Calculated properties

r²SCAN run on calcium yttrium oxide CaY2O (R-3m, no. 166), (11-26) surface plane finished: surface energy γ = 0.72 J/m^2
r²SCAN run on hafnium titanium tin oxide Hf3TiSn4O12 (Pm, no. 6), (0 3 1) surface plane finished: surface energy γ = 0.89 J/m^2
r²SCAN+U run on gadolinium tungsten oxide Gd2W2O9 (P21/c, no. 14), (0 1 1) surface plane finished: surface energy γ = 0.97 J/m^2
r²SCAN run on In3AsS2 (Immm), (013) surface, another cut finished: surface energy γ = 0.43 J/m^2
r²SCAN run on Au2AlBO4 (I-4), (213) surface (remark: perhaps lowered by a distortion) finished: surface energy γ = 0.24 J/m^2
r²SCAN run on WSi (P213), (312) surface finished: surface energy γ = 2.60 J/m^2
r²SCAN+rVV10 run on Ag2SrSiS4 (I222, no. 23), (0 1 0) surface plane finished: surface energy γ = 0.47 J/m^2
r²SCAN run on Co3Al3Si (R-3m), (01-12) surface finished: surface energy γ = 1.97 J/m^2
r²SCAN run on Cu7Au (Fm-3m), (100) surface finished: surface energy γ = 1.57 J/m^2
r²SCAN run on intermetallic Sc6Pd7Al16 (Fm-3m, no. 225), (3 3 1) surface plane finished: surface energy γ = 1.53 J/m^2
r²SCAN run on MgCu2GeSe4 (I-42m, no. 121), (0 0 1) surface plane finished: surface energy γ = 0.33 J/m^2
r²SCAN+U run on manganese vanadium oxide MnV2O5 (Cmcm, no. 63), (1 1 0) surface plane finished: surface energy γ = 0.91 J/m^2